{"compound": "product complex of the gas-phase ligand exchange Pt(CH3)2(cod) + BH3 → PtH(CH3)(cod) + BH2CH3", "system": "singlet; cod: 1,5-cyclooctadiene", "method": "ωB97X-D3(BJ)", "B-C distance (bond that the reaction forms) [Å]": 1.61, "B-C Mayer bond order (bond that the reaction forms)": 1.14}
{"compound": "gaseous BMe(NEt2)⁺", "system": "singlet, cation of: (diethylamido)(methyl)boron", "method": "ωB97X-D3(BJ)", "B-C distance (center to ligand) [Å]": 1.505, "B-N distance [Å]": 1.322, "C-B-N angle [degrees]": 179}
{"compound": "gaseous BMe(NEtMe)⁻", "system": "singlet, anion of: (ethylmethylamido)(methyl)boron", "method": "ωB97X-D3(BJ)", "remark": "more diffuse functions might bind the anion more; the ion is at best metastable", "B-C distance (center to ligand) [Å]": 1.619, "B-N distance [Å]": 1.440, "C-B-N angle [degrees]": 113}
{"compound": "gas-phase ligand-exchange TS for Si(CH₃)₄ + BH₃ → SiH(CH₃)₃ + BH₂CH₃", "system": "reaction path with 2S+1 = 1", "method": "ωB97X-D3(BJ)", "B-C distance (forming bond) [Å]": 1.85, "B-C Mayer bond order (forming bond)": 0.54}
{"compound": "intermediate in the gas-phase exchange of ligands between Ni(CH₂CHCH₂)₂ and BH₃ to give NiH(CH₂CHCH₂) and BH₂CH₂CHCH₂", "system": "spin multiplicity 1, containing both the breaking and the forming bonds", "method": "ωB97X-D3(BJ)", "B-C distance (bond that the reaction forms) [Å]": 1.63, "B-C Mayer bond order (bond that the reaction forms)": 1.00}
{"compound": "intermediate in the gas-phase exchange of ligands between Al(C₂H₅)₃ and BH₃ to give AlH(C₂H₅)₂ and BH₂CH₂CH₃", "system": "spin multiplicity 1, containing both the breaking and the forming bonds", "method": "ωB97X-D3(BJ)", "B-C distance (bond that the reaction forms) [Å]": 1.69, "B-C Mayer bond order (bond that the reaction forms)": 0.77}
{"compound": "gaseous [B(nPr)3]2", "method": "PBE0-D3(BJ)", "B-C distance (centre to ligand) [Å]": 1.571, "intrinsic atomic orbital charge on the central B [e]": 0.36, "Bader charge on the central B [e]": 1.99, "distance between the two central atoms [Å]": 3.908}